Computed values

Q: What does DFT (PBEsol) give for a substitutional Ga impurity at the Fe site (Ga_Fe) (site 2 of 2) in Fe2CoNiB4 in Pm (12.5% Ga substitution)?
A: The a-axis lattice constant is 3.926 Å, the lattice constant b is 3.004 Å, the c is 5.274 Å, the average distance from the impurity site to the 7 nearest atoms is 2.243 Å and the volumetric strain based on volume per atom is 1.530 %.

Q: What does HSE06@PBE give for a (010) slab of Ge2SiN4 in P2_1/m (7.6 Å slab)?
A: The E_vac − E_VBM is 6.75 eV.

Task: estimate the r2SCAN meta-GGA result for La3VO6 in P-62m.
Answer: net magnetic moment μ 0.20 μB per atom

Q: What does r2SCAN+SOC give for WGeSi in Amm2?
A: The DOS within ~0.4 eV of EF is 0.162 states/eV per atom.